Calculated properties

When the etch step (*N)2Si(OH)2 + H2O(g) + NH3(g) → (*N)Si(OH)3 + *NH + NH3(g) (H2O breaking the Si-N back bond, with NH3 as the proton's relay; once the site has reacted with 1 H2O; the site also has a dative bond to *NH2) on β-phase Si<sub>3</sub>N<sub>4</sub>(0001) with mixed surface termination, 6.0 NH<sub>2</sub> plus 6.0 NH per nm² (1.50 nm² slab cell) is calculated with ωB97M-V//r2SCAN+rVV10 (remark: r2SCAN+rVV10 missed its lab check on barriers; a barrierless path may exist; a higher saddle may lie on the way; a lower path may exist; other bonds change too; the saddle covers only a later part of the step), the activation barrier (from the adsorbed state) is 2.70 eV and the transition-state energy (relative to the separated reactants) is 1.76 eV. We ran r2SCAN+rVV10 on the reaction O-Fe(C5H5)* + N2H4 → O-Fe(NHNH2)* + CpH (co-reactant's ligand exchange; following O-H* + FeCp2 → O-Fe(C5H5)* + CpH; the grafted Fe is bonded to one O and one OH of the surface) on α-cristobalite SiO<sub>2</sub>(101) with single silanols (one OH per surface Si) at 4.9 per nm² (in-plane supercell area 1.63 nm²) (remark: this method missed its lab check on barriers; a lower path may exist) and found that its activation barrier (from the adsorbed state) is 1.44 eV, its transition-state energy (relative to the separated reactants) is 0.34 eV, its reverse barrier (from the adsorbed products) is 0.68 eV and its overall barrier (largest rise from any state to a later one, desorption included) is 1.84 eV. When the reaction Si-H* + Al(OiPr)3 → Si-Al(OiPr)2* + iPrOH (ligand exchange on a hydrogen-ended surface) on H/Si(100)-(2×1) with one H at each end of every dimer (A<sub>cell</sub> = 1.18 nm²) is calculated with rev-vdW-DF2//r2SCAN+rVV10 (remark: not checked against measurements; crowded by its periodic images), the activation barrier (from the adsorbed state) is 0.81 eV, the transition-state energy (relative to the separated reactants) is 0.04 eV and the reverse barrier (from the adsorbed products) is 0.77 eV. When the etch step (*Ge)(*GeH)2Ge• + BCl3(g) → (*Ge)(*GeH)2GeCl + BCl2(g) (the dangling bond taking Cl from BCl3) on (110) surface of germanium with every outermost atom terminated by a single hydrogen atom (A<sub>cell</sub> = 1.36 nm²) is calculated with HSE06-D3(BJ)//r2SCAN+rVV10 with a ωB97M-V cluster correction (remark: r2SCAN+rVV10 missed its lab check on barriers; semilocal DFT tends to lower or remove radicals' barriers), the activation barrier (from the adsorbed state) is 1.51 eV, the transition-state energy (relative to the separated reactants) is 1.12 eV and the overall barrier (largest rise from any state to a later one, desorption included) is 1.77 eV. We ran rev-vdW-DF2//r2SCAN+rVV10 on the reaction CH3* + H* → CH4(g) (recombinative desorption) at two neighbouring rebonded atoms at a step's foot (Si-CH3 and Ge-H) on otherwise H-covered Si(001)-2×1 with rebonded SB steps (4.73 nm² cell) (remark: r2SCAN+rVV10 missed its lab check on barriers; a state with two lone dangling bonds may have a lower, spin-polarized form) and found that its activation barrier is 2.49 eV and its reverse barrier (from the adsorbed products) is 0.93 eV.